Calculated properties

According to r2SCAN+U, the copper nickel manganese oxide Cu2NiMn3O8 (Cm, #8) (remark: the magnetic order is undecided) has a largest atomic moment of 3.94 μB, a magnetisation of 0.72 T and a lead of parallel spins over the best other order of -23 meV per magnetic atom. Measurements on CuNi0.5Mn1.5O4 (alloy, spinel) find a saturation moment per atom of 0.45 μB (4.2 K).
According to r2SCAN+rVV10, harmonic, the potassium zinc oxide K2ZnO2 (Ibam, #72) has a lowest optical phonon at Γ (negative if imaginary) by r2SCAN of 61 cm⁻¹, a highest phonon at Γ without the LO shift by r2SCAN of 503 cm⁻¹, a lowest phonon among the waves that double the cell (negative if imaginary) by r2SCAN of 26 cm⁻¹, a most imaginary phonon (negative, or 0 if there is none) by r2SCAN of 0 cm⁻¹, a top of the phonon spectrum by r2SCAN of 514 cm⁻¹ and a mean phonon frequency by r2SCAN of 226 cm⁻¹.
According to r²SCAN, TiFeSi2 (Pbam) has a mean energy of a set of vacancies of 1.56 eV.
According to the study of doping limits (r2SCAN+rVV10, against HSE06's band edges), GeAs2Se4 (R-3m, #166) has a n-type doping limit below the conduction-band bottom of 0.95 eV, a p-type doping limit above the valence-band top of 0.36 eV and a lower doping limit of 0.36 eV.
According to r²SCAN, Rb2Sr2TiNb2O10 (Ccc2) has a bulk modulus of 86 GPa.
According to r²SCAN, the cesium scandium nitride CsSc16N16 (I-42m, #121) has a density of 3.94 g/cm³, an energy above competing phases of 46 meV/atom, a cohesive energy of 6.36 eV/atom and a states at Fermi level of 0.07 per eV per atom.
According to r2SCAN+rVV10, strontium indium sulfide (Cccm, #66) has a net moment of 0.00 μB per atom.
According to r2SCAN+rVV10, MgZn3TeS3 (Cmc21, #36) has a bulk modulus of 66 GPa.
At the r²SCAN level, the Zr-Cu-Al compound Zr4CuAl7 (R-3m, #166) shows a net moment of 0.00 μB per atom.
According to r2SCAN+D4, BPO4NH3 (P3, #143) has a net moment of 0.00 μB per atom.
At the r2SCAN+U+rVV10 level, CuSi2O5 (P2/m) shows a bulk modulus of 59 GPa.
At the r²SCAN level, WSi2N4 (R-3m) shows a density of 6.62 g/cm³, an energy above competing phases of -72 meV/atom and a cohesive energy of 6.31 eV/atom.
At the r²SCAN level, MgBeB8 (Pmn21) shows a net moment of 0.00 μB per atom.
At the r2SCAN+rVV10 level, Ta21Se4S5 (C2/m, #12) shows a net moment of 0.00 μB per atom.
At the r²SCAN level, a neutral gallium vacancy in Sc-Ag-Ga-Sn compound Sc8Ag4Ga3Sn (Pm-3m, #221) shows a change of the net moment by a vacancy of 0.00 μB.
At the r2SCAN+rVV10 level, the (111) surface of Y3InS (Pnma) shows a surface energy of 1.28 J/m².
According to r²SCAN, NiFeTi3Mo17S39 (P1) (remark: the magnetic order is undecided) has a largest atomic moment of 3.35 μB, a size of the spin polarisation at Fermi level of 4 % and a lead of parallel spins over the best other order of 1 meV per magnetic atom.
At the r2SCAN+rVV10 level, Hg3Zn3Se4S2 (I-42d, #122) shows a volume of 24.3 Å³ per atom.
At the r²SCAN level, Sc3ZrN4 (Pm-3m) shows a shear modulus of 177 GPa and a Young's modulus of 423 GPa.
According to r²SCAN, ordered K0.5Li0.5S2 (C2/c, #15) has a net moment of 0.00 μB per atom.
According to r²SCAN, the vanadium gallium boride VGaB (Cmcm, #63) has an energy of formation of -0.44 eV per atom.
At the r²SCAN level, the W-Ir compound WIr (Pmma, #51) shows a volume of 14.9 Å³ per atom.
At the GGA-PBEsol level, a (21-30) slab of Ti-Nb-Mo compound TiNbMo (P3m1, #156) shows a surface energy of 2.58 J/m².
At the r²SCAN level, Zr3Mo4Ge2Si2 (Immm, #71) shows a density of 7.59 g/cm³, an energy above competing phases of 98 meV/atom, a cohesive energy of 5.71 eV/atom and a states at Fermi level of 0.42 per eV per atom.